{"compound": "AlAsO4", "space_group": "I-4", "method": "diffusion Monte Carlo on cohesion (with LDA's fixed nodes)", "E_coh (DMC) [eV/atom]": 5.20}
{"compound": "SrFeSi2O6", "space_group": "C222_1, No. 20", "method": "r2SCAN+U", "formation energy from the elements [eV/atom]": -2.90}
{"compound": "Mg2MoSe3", "space_group": "P1, No. 1", "method": "r2SCAN+rVV10", "V/N [Å^3/atom]": 20.3}
{"compound": "Ca3Zn2O5", "space_group": "Pmn2_1, No. 31", "method": "r2SCAN", "formation energy from the elements [eV/atom]": -2.57}
{"compound": "Li3Mn2(CO3)3F", "space_group": "Cc", "method": "r2SCAN+U", "highest magnetic moment on any atom [μB]": 4.26, "magnetization [T]": 0.00, "energy of the lowest non-ferromagnetic order relative to the ferromagnetic state [meV per magnetic atom]": -7}
{"compound": "SrLa2WO7", "space_group": "P21/c", "method": "G0W0 with the Bethe-Salpeter equation (from r2SCAN)", "calculated optical energy gap from BSE on top of G0W0 [eV]": 4.10, "lowest direct exciton energy (G0W0+BSE) [eV]": 4.14, "calculated electron–hole binding energy counted in the optical gap E_opt [eV]": 1.02}
{"compound": "Co2In2Si3", "space_group": "P-3m1, No. 164", "method": "r2SCAN", "remark": "the magnetic order is undecided", "magnetization M [μB/atom]": 0.06}
{"compound": "Al4SiO8", "space_group": "P21/c", "method": "HSE06", "V/N [Å^3/atom]": 8.3}
{"compound": "Fe3Ni3P2", "space_group": "C2, No. 5", "method": "r2SCAN", "V/N [Å^3/atom]": 11.1}
{"compound": "Sr2BiFeO6", "space_group": "P2_1/m, No. 11", "method": "r2SCAN+U", "formation energy from the elements [eV/atom]": -2.15}
{"compound": "Co3NiCu6", "space_group": "R3m, No. 160", "method": "r2SCAN", "signed distance to the hull of all other phases (positive above) [meV per atom]": 34, "cohesive energy per atom [eV/atom]": 4.19, "Fermi-level density of states [per eV per atom]": 0.58}
{"compound": "LaMo2O6", "space_group": "Pc, No. 7", "method": "r2SCAN+U", "formation energy from the elements [eV/atom]": -2.49}
{"compound": "Nb3Mn6GaGe2", "space_group": "Immm", "method": "r2SCAN", "formation energy from the elements [eV/atom]": -0.16}
{"compound": "Ho2Fe2Ge2N", "space_group": "C2/m, No. 12", "method": "r2SCAN", "formation energy from the elements [eV/atom]": -0.84}
{"compound": "LaAl4Si3", "space_group": "P-6m2, No. 187", "method": "r2SCAN", "V/N [Å^3/atom]": 19.2}
{"compound": "Ta2Ni7Se", "space_group": "P4/nmm, No. 129", "method": "r2SCAN+rVV10", "mass density [g/cm3]": 10.89, "signed distance to the hull of all other phases (positive above) [meV per atom]": 10, "cohesive energy per atom [eV/atom]": 5.72, "Fermi-level density of states [per eV per atom]": 0.46}
{"compound": "NaInS2", "space_group": "R-3m, No. 166", "method": "a fit to the RPA's screening (on r2SCAN's bands)", "inverse screening radius [Å⁻¹]": 1.24}
{"compound": "LuMnSi", "space_group": "Pnma, No. 62", "system": "(001) surface", "method": "r2SCAN", "E_vac − EF [eV]": 3.13}
{"compound": "ordered In0.5Al0.5N", "space_group": "Pna2_1, No. 33", "method": "HSE06", "V/N [Å^3/atom]": 12.6}
{"compound": "Cu3WSe5", "space_group": "P-3, No. 147", "method": "r2SCAN+rVV10", "mass density [g/cm3]": 7.04, "signed distance to the hull of all other phases (positive above) [meV per atom]": 20, "cohesive energy per atom [eV/atom]": 4.12, "Fermi-level density of states [per eV per atom]": 0.33}
{"compound": "Ti2VO6", "space_group": "P42/mnm", "method": "r2SCAN+U", "calculated energy band gap [eV]": 1.29}
{"compound": "CoIrBe2", "space_group": "Fm-3m", "method": "r2SCAN", "mass density [g/cm3]": 11.15, "signed distance to the hull of all other phases (positive above) [meV per atom]": 40, "cohesive energy per atom [eV/atom]": 5.28, "Fermi-level density of states [per eV per atom]": 0.26}
{"compound": "BaSrCrRuO6", "space_group": "P6_3mc, No. 186", "system": "double counting: following, kelvin: 600", "method": "PBEsol+DMFT at 600 K, paramagnetic", "paramagnetic DMFT band gap [eV]": 0.8, "maximum persistent local magnetic moment along one axis in the paramagnetic state (DMFT) [μB]": 2.80, "maximum root-mean-square z component of the instantaneous local moment in DMFT [μB]": 2.98}
{"compound": "Cu15Fe3Sc16AlTiO38N", "space_group": "Cm, No. 8", "method": "r2SCAN+U", "remark": "the magnetic order is undecided", "highest magnetic moment on any atom [μB]": 4.02, "magnetization [T]": 0.06, "energy of the lowest non-ferromagnetic order relative to the ferromagnetic state [meV per magnetic atom]": -172}
{"compound": "MnGa2Si3", "space_group": "Cmmm, No. 65", "method": "r2SCAN", "mass density [g/cm3]": 4.37, "signed distance to the hull of all other phases (positive above) [meV per atom]": 69, "cohesive energy per atom [eV/atom]": 3.87, "Fermi-level density of states [per eV per atom]": 0.23}
{"compound": "CuHgPCl", "space_group": "P2_1/c, No. 14", "method": "r2SCAN+rVV10", "mass density [g/cm3]": 6.92, "signed distance to the hull of all other phases (positive above) [meV per atom]": 137, "cohesive energy per atom [eV/atom]": 2.74}
{"compound": "Mg2GeS4", "space_group": "Pnma, No. 62", "method": "r2SCANh", "magnetization M [μB/atom]": 0.00}
{"compound": "La2NiRuO6", "space_group": "P2_1/c, No. 14", "method": "r2SCANh", "formation energy from the elements [eV/atom]": -2.61}
{"compound": "Sr3RuO5", "space_group": "Immm, No. 71", "method": "r2SCAN", "highest magnetic moment on any atom [μB]": 1.08, "magnetization [T]": 0.00, "magnitude of the spin polarization at the Fermi level [%]": 0.00, "energy of the lowest non-ferromagnetic order relative to the ferromagnetic state [meV per magnetic atom]": -9}
{"compound": "WMoO2Cl4", "space_group": "C2/m, No. 12", "method": "r2SCAN+U+rVV10", "formation energy from the elements [eV/atom]": -1.49}
{"compound": "Hf2NbO6", "space_group": "P2_1/c, No. 14", "method": "r2SCAN", "V/N [Å^3/atom]": 11.3}
{"compound": "BaSrTiF6", "space_group": "Aea2, No. 41", "method": "r2SCAN+U", "V/N [Å^3/atom]": 16.8}